{"formula": "non-crystalline In–Ga–Zn oxide with [In]:[Ga]:[Zn] = 1:3:2", "case": "O atom (neighbours Ga at 1.83 Å (which has 4 O), Zn at 2.03 Å (5 O), In at 2.14 Å (5 O)), pristine, quenched model 6, 1 eV broadening, energies calibrated against the measured ZnO peak", "xc": "r²SCAN with a full core hole", "remark": "not checked against measurements; a learned potential made the glass", "O K-edge absorption cross section at the 1st of 3 peaks [Mb]": 0.94, "maximum cross-section σ_max of O K-edge absorption peak 2 of 3 [Mb]": 0.81, "σ_peak (O K-edge XAS, peak 3 of 3) [Mb]": 0.62}
{"formula": "non-crystalline In–Ga–Zn oxide with [In]:[Ga]:[Zn] = 2:1:1", "case": "O atom (neighbours Ga at 1.82 Å (which has 4 O), In at 2.13 Å (5 O), Zn at 2.21 Å (5 O), In at 2.45 Å (6 O)), pristine, quenched model 5, 1 eV broadening, energies calibrated against the measured ZnO peak", "xc": "r²SCAN with half a core hole", "remark": "not checked against measurements; a learned potential made the glass", "O K-edge absorption cross section at the 1st of 3 peaks [Mb]": 0.82, "maximum cross-section σ_max of O K-edge absorption peak 2 of 3 [Mb]": 0.93, "σ_peak (O K-edge XAS, peak 3 of 3) [Mb]": 1.01}
{"formula": "amorphous InGaZnO4 quenched at 3 K/ps", "case": "O atom (neighbours Ga at 1.81 Å (which has 4 O), Zn at 1.97 Å (4 O), Zn at 2.04 Å (5 O)), pristine, quenched model 6, 1 eV broadening, energies calibrated against the measured ZnO peak", "xc": "r²SCAN with a full core hole", "remark": "not checked against measurements; a learned potential made the glass", "O K-edge absorption cross section at the 1st of 2 peaks [Mb]": 0.98, "maximum cross-section σ_max of O K-edge absorption peak 2 of 2 [Mb]": 0.62}
{"formula": "non-crystalline In–Ga–Zn oxide with [In]:[Ga]:[Zn] = 3:2:1", "case": "O atom (neighbours In at 2.01 Å (which has 5 O), In at 2.11 Å (5 O), In at 2.19 Å (5 O); 2.63 Å from the defect) at an O vacancy (charge +2; the missing O was bonded to 3 In and 1 Ga; nearest metals In at 2.3 Å, In at 2.4 Å, Ga at 2.4 Å, In at 2.5 Å and Ga at 3.7 Å), spectrum broadened by 1 eV, photon energies calibrated using the experimental ZnO peak", "xc": "r²SCAN with half a core hole", "remark": "not checked against measurements; a learned potential made the glass", "O K-edge absorption cross section at the 1st of 2 peaks [Mb]": 0.98, "maximum cross-section σ_max of O K-edge absorption peak 2 of 2 [Mb]": 0.85}
{"formula": "amorphous indium-gallium oxide (2:1 In:Ga)", "case": "O atom (neighbours Ga at 1.91 Å (which has 5 O), In at 2.04 Å (5 O), In at 2.07 Å (5 O); 3.92 Å from the defect) at an O vacancy (charge +2; the missing O was bonded to 3 In and 1 Ga; nearest metals Ga at 1.8 Å, In at 2.1 Å, In at 2.1 Å, In at 2.6 Å and Ga at 3.8 Å), spectrum broadened by 1 eV, photon energies calibrated using the experimental ZnO peak", "xc": "r²SCAN with half a core hole", "remark": "not checked against measurements; a learned potential made the glass; includes a lasting rearrangement of the glass", "O K-edge absorption cross section at the 1st of 4 peaks [Mb]": 0.95, "maximum cross-section σ_max of O K-edge absorption peak 2 of 4 [Mb]": 0.86, "σ_peak (O K-edge XAS, peak 3 of 4) [Mb]": 0.84, "photoabsorption cross-section σ at O K-edge peak 4 of 4 [Mb]": 0.56}
{"formula": "amorphous indium-zinc oxide (2:1 In:Zn)", "case": "O atom (neighbours In at 2.10 Å (which has 5 O), In at 2.12 Å (4 O), Zn at 2.18 Å (4 O), In at 2.27 Å (5 O); 2.89 Å from the defect) at an O vacancy (charge 0; the missing O was bonded to 3 In and 1 Zn; nearest metals In at 1.2 Å, In at 2.2 Å, In at 2.4 Å, Zn at 2.6 Å and In at 3.6 Å), spectrum broadened by 1 eV, photon energies calibrated using the experimental ZnO peak", "xc": "r²SCAN with a full core hole", "remark": "not checked against measurements; a learned potential made the glass; it may ionize in a larger cell", "O K-edge absorption cross section at the 1st of 3 peaks [Mb]": 1.07, "maximum cross-section σ_max of O K-edge absorption peak 2 of 3 [Mb]": 0.66, "σ_peak (O K-edge XAS, peak 3 of 3) [Mb]": 0.35}
{"formula": "amorphous In2O3", "case": "O atom (neighbours In at 2.05 Å (which has 4 O), In at 2.09 Å (5 O), In at 2.10 Å (6 O); 2.91 Å from the defect) at an O vacancy (charge 0; the missing O was bonded to 4 In; nearest metals In at 1.9 Å, In at 2.1 Å, In at 2.3 Å, In at 2.8 Å and In at 3.9 Å), spectrum broadened by 1 eV, photon energies calibrated using the experimental ZnO peak", "xc": "r²SCAN with a full core hole", "remark": "not checked against measurements; a learned potential made the glass; the structure isn't a minimum in HSE06; it may ionize in a larger cell", "O K-edge absorption cross section at the 1st of 2 peaks [Mb]": 0.85, "maximum cross-section σ_max of O K-edge absorption peak 2 of 2 [Mb]": 0.70}
{"formula": "amorphous In-Ga-Zn oxide (In:Ga:Zn = 1:3:6)", "case": "O atom (neighbours Zn at 1.90 Å (which has 4 O), Zn at 1.97 Å (4 O), In at 2.11 Å (6 O)), defect-free, quenched sample 8, 1 eV broadening, energy scale calibrated to ZnO's measured peak", "xc": "LAK with a full core hole on r²SCAN geometries", "remark": "not checked against measurements; a learned potential made the glass", "oxygen K-shell absorption cross-section σ at the spectrum's only peak [Mb]": 0.99}
{"formula": "amorphous indium-gallium oxide (1:5 In:Ga)", "case": "O atom (neighbours Ga at 1.84 Å (which has 4 O), Ga at 1.85 Å (5 O), Ga at 1.95 Å (5 O)), pristine, quenched model 2, 1 eV broadening, energies calibrated against the measured ZnO peak", "xc": "LAK with a full core hole on r²SCAN geometries", "remark": "not checked against measurements; a learned potential made the glass", "O K-edge absorption cross section at the 1st of 3 peaks [Mb]": 1.30, "maximum cross-section σ_max of O K-edge absorption peak 2 of 3 [Mb]": 0.86, "σ_peak (O K-edge XAS, peak 3 of 3) [Mb]": 0.47}
{"formula": "amorphous gallium-zinc oxide (1:5 Ga:Zn)", "case": "O atom (neighbours Zn at 1.95 Å (which has 5 O), Zn at 1.98 Å (4 O), Zn at 1.99 Å (4 O), Zn at 2.02 Å (4 O)), pristine, quenched model 3, 1 eV broadening, energies calibrated against the measured ZnO peak", "xc": "r²SCAN with half a core hole", "remark": "not checked against measurements; a learned potential made the glass", "O K-edge absorption cross section at the 1st of 4 peaks [Mb]": 1.01, "maximum cross-section σ_max of O K-edge absorption peak 2 of 4 [Mb]": 0.82, "σ_peak (O K-edge XAS, peak 3 of 4) [Mb]": 0.80, "photoabsorption cross-section σ at O K-edge peak 4 of 4 [Mb]": 0.51}
{"formula": "non-crystalline In–Ga–Zn oxide with [In]:[Ga]:[Zn] = 2:1:3", "case": "O atom (neighbours In at 2.09 Å (which has 6 O), In at 2.13 Å (6 O), In at 2.28 Å (6 O), Zn at 2.32 Å (4 O)), pristine, quenched model 6, 1 eV broadening, energies calibrated against the measured ZnO peak", "xc": "r²SCAN with half a core hole", "remark": "not checked against measurements; a learned potential made the glass", "O K-edge absorption cross section at the 1st of 2 peaks [Mb]": 1.08, "maximum cross-section σ_max of O K-edge absorption peak 2 of 2 [Mb]": 0.94}
{"formula": "non-crystalline In–Ga–Zn oxide with [In]:[Ga]:[Zn] = 2:2:1", "case": "O atom (neighbours Zn at 1.94 Å (which has 4 O), In at 2.17 Å (5 O), In at 2.23 Å (6 O), In at 2.29 Å (6 O)), pristine, quenched model 1, 1 eV broadening, energies calibrated against the measured ZnO peak", "xc": "r²SCAN with half a core hole", "remark": "not checked against measurements; a learned potential made the glass", "O K-edge absorption cross section at the 1st of 4 peaks [Mb]": 0.87, "maximum cross-section σ_max of O K-edge absorption peak 2 of 4 [Mb]": 0.90, "σ_peak (O K-edge XAS, peak 3 of 4) [Mb]": 0.87, "photoabsorption cross-section σ at O K-edge peak 4 of 4 [Mb]": 1.11}